We ran HISS+SOC on Sn₆SiC [#156] and found that its calculated E_gap is 0.0 eV.

We ran BLYP on Cu₄TiTe₂S₂ [#42] and found that its E_form is -0.5 eV atom⁻¹.

We ran r²SCAN on In3Al2Sb2As3 [R3m] (-1% uniaxial strain along [1-100]) and found that its lowest optical-branch frequency at the BZ center (negative for an imaginary mode) is 30.26 cm-1.

We ran LAK on potassium nitrite [#38] (remark: doubtful) and found that its electron effective mass m* is 2.46 mₑ.